Computed values

With HSE06, we obtain for K_Ba (12-fold site) in Ba2Ta2O7 in Cmcm, #63 (1 out of 8) (remark: doubtful: the run may have ended in a false, metastable or unconverged electronic or spin state) a calculated largest spacing between adjacent energy levels near the Fermi level of 4.283 eV, a net μ_spin per cell of 0.500 μ_B and a largest single-site spin moment (m_max) of 0.069 μ_B.
With PBEsol, we obtain for Zn_Ga in AuCu2GaTe4 in I-42m, #121 (1 out of 4) a mean density of states in a window of roughly ±0.4 eV centred on EF of 0.538 states/eV per atom.
Calculations on Al substituting for As in LaPtAs in P63/mmc (1 in 12) with SOGGA yield a mean density of states in a window of roughly ±0.4 eV centred on EF of 0.382 states/eV per atom.
Calculations on neutral Rh_Mn in NbMnRh6 in P4/mmm, #123 (32 atoms per supercell) with PBEsol yield a mean density of states in a window of roughly ±0.4 eV centred on EF of 0.974 states/eV per atom, a spin polarization P close to the Fermi level of 15.36 %, a net μ_spin per cell of 9.883 μ_B and a largest single-site spin moment (m_max) of 3.303 μ_B.